Simulation summary

With r²SCAN, we obtain for triclinic TlGa₉O₁₀H₁₀F₂₀ in P1̄ an electron self-trapping energy of 1.06 eV and a self-trapped electron level depth of 2.61 eV.

With r2SCAN+U ΔSCF, scaled to measurement, we obtain for LiSrAlN2 in P21/c an estimated lowest 4f→5d absorption energy of Ce³⁺ of 2.02 eV.

With HSE06 with spin-orbit coupling, we obtain for orthorhombic BeZn₃Te₄ in Pmn2₁ a minimum direct gap minus fundamental gap from HSE06 with spin-orbit coupling of 0.00 eV and an Eg(HSE06) − Eg(HSE06+SOC) of 0.31 eV.

Calculations on triclinic Ca₁₀O₂₆P₆ in P1 with HSE yield a calculated energy band gap of 4.9 eV.

With HSE, we obtain for rhombohedral Sr₃Po₂Br₂ in R3̄m a calculated energy band gap of 2.9 eV.

Calculations on double perovskite TaGdSr₂O₆ with r2SCAN+rVV10 yield a density ρ of 7.12 g/cm3, an energy relative to the most stable decomposition products of -36 meV per atom and a cohesive energy (E_coh) of 6.82 eV atom⁻¹.

With r2SCAN with the RPA's correction, we obtain for the Vac_N⁰ defect in beta-Ca₃N₂ a RPA-corrected nitrogen vacancy formation energy of 2.31 eV.

Calculations on monoclinic Al₅Cu₅GeO₁₂ in P2/m with r2SCAN+U+rVV10 yield a shear modulus of 71 GPa and a Young's modulus of 186 GPa.

With r²SCAN, we obtain for the Vac_O⁰ defect in rhombohedral WIn₃Tl₃O₁₂ in R3 (O-rich) a ΔEf of 2.0 eV.

Calculations on rhombohedral InScSe₂ in R3̄m with r2SCAN+rVV10 yield an E_f of -1.2 eV atom⁻¹.

Calculations on orthorhombic Mn₃NiGe₄O₁₆ in Immm with r2SCAN+U yield a bulk elastic modulus of 251 GPa.

With r²SCAN, we obtain for BaVO3 in Pm-3m a density ρ of 6.44 g/cm3, an energy relative to the most stable decomposition products of 79 meV per atom, a cohesive energy (E_coh) of 6.00 eV atom⁻¹ and a density of states at the Fermi level of 0.30 per eV per atom.